At the optB88-vdW//rev-vdW-DF2 level, (CH3)2NNH2 on C2H5/Ru(0001) at a precoverage of 4.9 C2H5/nm² (surface cell area 1.02 nm²) (remark: the same calculation in rev-vdW-DF2 missed its lab check on clean surfaces; the layer has a lower arrangement that the search missed; the search may have missed a lower arrangement of the layer) shows an E_ads (negative if bound) of -1.00 eV and an adsorption energy relative to that on the clean surface (positive = destabilized) of 0.80 eV.

At the rev-vdW-DF2 level, Co(acac)2 adsorbed on Co/Si-terminated CoSi(100) precovered with 14.1 Si per nm² (1.56 nm² cell, acac: acetylacetonate) (remark: this method missed its lab check on clean surfaces; the surface itself rearranges; an adsorbed state may be short-lived) shows an E_ads (negative if bound) of -2.36 eV and an adsorption energy relative to that on the clean surface (positive = destabilized) of 0.54 eV.

At the optB88-vdW//rev-vdW-DF2 level, CH3CH2CH3 adsorbed on the (10-11) facet of Ni2Al3 with Al as the terminating layer (remark: the same calculation in rev-vdW-DF2 missed its lab check) shows an E_ads (negative if bound) of -0.37 eV and a formation energy referenced to gas-phase CH4 and H2 of 0.97 eV.

According to rev-vdW-DF2, CH3CH2OH adsorbed on Ir(111) precovered with 7.8 Cl per nm² (1.03 nm² cell) (remark: this method missed its lab check on clean surfaces; the layer rearranges into a higher form than its reference, and a lower one may exist; the search may have missed a lower arrangement of the layer) has an E_ads (negative if bound) of -0.69 eV and an adsorption energy relative to that on the clean surface (positive = destabilized) of 0.10 eV.